Computed values

crystal & symmetry & case & functional & result \\
\hline
PtAg2F6 & R-3 & +0.75% shear deformation between [1-100] and [0001] & GGA-PBEsol & energy relative to the unstrained cell 0.016 meV/atom; shear stress 0.048 GPa \\
Cd2MgBeTe4 & P-42m & -0.8% equibiaxial strain in (001) & GGA-PBEsol & energy relative to the unstrained cell 0.613 meV/atom; mean in-plane stress, positive in tension -0.405 GPa \\
Ta2BaAs2O11 & R-3m & -1.2% equibiaxial strain in (11-20) & r²SCAN & energy relative to the unstrained cell 2.134 meV/atom; mean in-plane stress, positive in tension -1.857 GPa \\
GaAl4P5 & I-4 & -0.5% biaxial strain in the (110) plane & GFN1-xTB (tight binding) & energy relative to the unstrained cell 0.393 meV/atom; mean in-plane stress, positive in tension -0.612 GPa \\
Ag3AsSe4 & P-43m & -2.4% (111) biaxial strain, out-of-plane dimension fixed & PET-OMAD-S (machine-learned potential) & energy relative to the unstrained cell 11.53 meV/atom; mean in-plane stress, positive in tension -3.172 GPa \\
LiBa4CuC2O10 & I-42m & +1.5% uniaxial strain along [100], other dimensions held & r²SCAN & energy relative to the unstrained cell 1.414 meV/atom; uniaxial stress, positive in tension 2.108 GPa \\
Al2PAs & P-4m2 & -1% equibiaxial strain in (110) & r²SCAN & energy relative to the unstrained cell 1.795 meV/atom; mean in-plane stress, positive in tension -1.339 GPa \\
Zn2CdSSe2 & Cm & +3% uniaxial deformation along [100] & rev-vdW-DF2 & energy relative to the unstrained cell 6.204 meV/atom; uniaxial stress, positive in tension 2.293 GPa \\
Ag & Fm-3m & +1.5% biaxial strain in the (110) plane, other dimensions held & EAM (force field) & energy relative to the unstrained cell 5.459 meV/atom; mean in-plane stress, positive in tension 3.274 GPa \\
Cd2SrRb2S4 & C2/m & +2% (001) biaxial strain, out-of-plane dimension fixed & GGA-PBEsol & energy relative to the unstrained cell 4.810 meV/atom; mean in-plane stress, positive in tension 1.320 GPa \\
SnPd5 & C2/m & +1.5% equibiaxial strain in (010) & PET-OMat-S (machine-learned potential) & energy relative to the unstrained cell 2.685 meV/atom; mean in-plane stress, positive in tension 1.731 GPa \\
Ca2AuBi & Fm-3m & -0.75% biaxial strain in the (001) plane & r²SCAN & energy relative to the unstrained cell 1.078 meV/atom; mean in-plane stress, positive in tension -0.854 GPa \\